DFT results

PBEsol+SOC predicts that TaMoS4 (P-6m2) (+1.5% biaxial strain in the (0001) plane) has a computed electronic band gap of 0.00 eV.

GGA-PBEsol gives HfCo2Si2 (I4/mmm) a computed electronic band gap of 0.00 eV.

GGA-PBEsol gives ordered Cu3Sn0.5Ge0.5 (Pmm2) a computed electronic band gap of 0.00 eV.

WC predicts that thallium tantalum selenide (I-43m) has a computed electronic band gap of 2.15 eV.